DFT results

With r²SCAN, we obtain for a neutral F interstitial in Ga2O3 in P63/mmc (40-atom cell) a cell spin magnetic moment of 1 Bohr magnetons and a highest spin moment of any atom of 0.576 Bohr magnetons.
With SevenNet-0 (machine-learned potential), we obtain for a neutral Si vacancy (site 4 of 6) in SnGe9Si6 in R3m (48-atom cell, from the pure elements) (remark: doubtful: a label or description may not fit the structure that was computed) a defect formation energy of 0.45 eV.
Calculations on LaAlF₆ in Fm-3m with HSE06 yield a calculated energy band gap of 9.34 eV.
Calculations on Pb substituting for In (site 1 of 2) in bixbyite In2O3 in Ia-3 (1 in 16) with r2SCAN+rVV10 yield a calculated widest gap in the density of states around E_F of 1.110 eV and a calculated energy of the lowest unoccupied state relative to the highest occupied state of 0.000 eV. Experimentally, undoped In2O3 (Ia-3) has a band gap of 2.6 eV (298 K, indirect).